Simulation summary

4H-SiC (space group P63mc), N on C's site next to a vacancy of Si, on the hexagonal site of C and the quasi-cubic site of Si, net spin 1 μB at charge -2 and 0 μB at charge -3; HISS (remark: such barriers missed their lab check, and real ones can be far lower); classical electron capture barrier at charge -2 from the configuration coordinate diagram 0.01 eV; Marcus activation energy for electron capture by the defect in charge state -2 0.01 eV